## V_O near the Al2O3/Al0.25Ga0.75N(0001) interface, 1.7 Å deep in a-Al2O3 on N-face Al0.25Ga0.75N (000-1), interface 2, 3 Al neighbours
HSE06 hybrid DFT results
remark: one site in one model; a metastable level; the defect moves or rebonds away from this site; this method missed its lab check; includes rebonding
defect level above the Al0.25Ga0.75N VBM for a change of charge from +1 to 0 with atoms frozen in the initial-state geometry: 3.69 eV
E_relax after vertical transition (+1 → 0): 1.52 eV
defect level above the Al0.25Ga0.75N VBM for a change of charge from 0 to +1 with atoms frozen in the initial-state geometry: 0.46 eV
E_relax after vertical transition (0 → +1): 1.72 eV
ΔQ (+1/0): 3.3 amu^½ Å

## threefold-coordinated N with a dangling bond (bonded to two Si and one Ga) near Si3N4/Al0.25Ga0.75N interfaces on polar Al0.25Ga0.75N faces, 1.4 Å into the amorphous Si3N4 from interface 1, the metal face, (0001), of Al0.25Ga0.75N against Si3N4
HSE06 hybrid DFT results
remark: one site in one model; the glass itself may hold the carrier; this method missed its lab check
defect level above the Al0.25Ga0.75N VBM for a change of charge from 0 to -1 with atoms frozen in the initial-state geometry: 1.67 eV
E_relax after vertical transition (0 → -1): 0.90 eV
ΔQ (0/-1): 1.9 amu^½ Å

## near-interface Ga dangling bond with three N back-bonds at SiO2 on both polar faces of Al0.25Ga0.75N, site in Al0.25Ga0.75N, distance to interface 1 = 0.6 Å, Al0.25Ga0.75N(0001) metal face next to SiO2
HSE06 hybrid DFT results
remark: one site in one model; this method failed its lab check on Si and SiC
defect level above the Al0.25Ga0.75N VBM for a change of charge from 0 to +1 with atoms frozen in the initial-state geometry: 1.80 eV
E_relax after vertical transition (0 → +1): 1.28 eV
ΔQ (+1/0): 4.4 amu^½ Å